First-principles data

With r2SCAN + T-matrix and Boltzmann transport, we obtain for S_{C} in 4H-carborundum (4H, hexagonal carbon site, +2 charge state, defect density 1e20 cm⁻³, electron-phonon scattering neglected) (remark: this method missed its lab check on dopants that give free carriers; the defect's scattering is probably a little low) a lattice thermal conductivity at 300 K (perpendicular to c) of 297 W/(m K) and a lattice thermal conductivity at 300 K (along c) of 259 W/(m K).